DFT results

* clean Si(001)-2×1, band of the bend of SiH bonded to two Cl and Ge (the higher in wavenumber of 2 such; one mode per cell) at the reacting site after the step SiH2Cl2(g) → SiHCl2* + H* (at neighbouring atoms of two dimers in one row (bare Ge and bare Ge)), 2.4 nm² cell: DFT (PBEsol) (remark: the product may have lower forms) harmonic frequency ω 733 1/cm
* SiO₂(101) (α-cristobalite, 4.9 single silanols/nm²), band of the O-H stretch of OH bonded to Si (2 modes per cell) at the reacting site before the step Hf-O-H* + ZrCl4 → Hf-O-ZrCl3* + HCl (earlier: HfCl4 binds at O-H and loses Cl as HCl, then H2O replaces the grafted group's Cl with OH, releasing HCl (three times)), lateral cell size 1.6 nm²: rev-vdW-DF2 (remark: such values missed their lab check in r2SCAN+rVV10) intensity-weighted centroid of the harmonic frequencies 3644 1/cm